Formula  System  Theory  Remark  Binding energy Eb of the hafnium 4f7/2 level with respect to the vacuum level of the surface without adsorbates (calibrated to one measured line) [eV]
HfO2(-111) (monoclinic, fluorinated, F coverage 18.3 nm⁻²)  surface Hf atom (bonded to 4 F and 4 O; 2.2 Å below the adsorbate-free surface's top heavy atom) beside intact adsorbed XeF2, surface coverage 0.76 nm⁻²  r2SCAN ΔSCF on r2SCAN+rVV10 geometries  its lab check passed, but had no case like this; the surface is metastable, as it has a lower form; its calibration, in a metal, may not carry over; a bond of the surface opens; less sure for a transition metal in a compound  24.79
amorphous Ta2O5 with 4.7 OH groups/nm²  Hf atom (in C4H12HfN2; bonded to 2 N, and to 3 O of the surface) of the adsorbed product of the step O-H* + O-Hf(NMe2)3* → (O)2Hf(NMe2)2* + HNMe2 (earlier: Hf(NMe2)4 binds at O-H and loses NMe2 as HNMe2), surface coverage 0.79 nm⁻²  r2SCAN ΔSCF on r2SCAN+rVV10 geometries  its lab check passed, but had no case like this; one small patch, and a learned potential made the glass; the surface is metastable, as it has a lower form; its calibration, in a metal, may not carry over; the product may have lower forms; less sure for a transition metal in a compound  20.50
surface-hydroxylated m-ZrO2(-111) (4.5 OH_br/nm²)  Hf atom (bonded to 4 N, and to 2 O of the surface) of intact adsorbed Hf(NEtMe)4, surface coverage 0.75 nm⁻²  PBEsol ΔSCF on r2SCAN+rVV10 geometries  its lab check passed, but had no case like this; its calibration, in a metal, may not carry over; at best metastable, as a reacted form is lower; a bond of the surface opens; less sure for a transition metal in a compound  19.95
amorphous Al2O3 with 7.2 OH groups/nm²  Hf atom (bonded to O and 11 C, and to O of the surface) of intact adsorbed Hf(MeCp)2Me(OMe), surface coverage 0.45 nm⁻²  PBEsol ΔSCF on r2SCAN+rVV10 geometries  its lab check passed, but had no case like this; one small patch, and a learned potential made the glass; the surface is metastable, as it has a lower form; its calibration, in a metal, may not carry over; a bond of the surface opens; less sure for a transition metal in a compound  20.48